DFT results

formula & symmetry & method & remark & highest magnetic moment on any atom [μ_B] & magnetization [T] & E(lowest non-FM order) − E(FM) [meV per magnetic atom] \\
\hline
GdIn₁₇SnSe₈S₉ & P3m1 & r2SCAN+rVV10 & the magnetic order is undecided & 6.96 & 0.07 & 0.0 \\